Simulation summary

compound	symmetry	theory	remark	energy of mixing from Y8FeSb3Te4 and Y8FeSb3Se4 in the R-3m structure [meV/atom]
Y8FeSb3Te2Se2	C2/m	SG4	doubtful: it includes the strain energy of another functional's geometry	-8.913